Calculated properties

| compound | case | functional | remark | mean length of the stretching bonds [Å] |
|---|---|---|---|---|
| α-cristobalite SiO2(101) with a single-silanol density of 4.9 nm⁻² | band of the symmetric C-H stretch of CH3 bonded to In (2 modes per cell) at the reacting site after the step O-SiMe3* + InMe3 → O-InMe2* + SiMe4 (earlier: SiMe3(NMe2) binds at O-H and loses NMe2 as HNMe2), A_cell = 1.6 nm² | PBEsol | another conformer than in r2SCAN+rVV10; the product may have lower forms | 1.101 |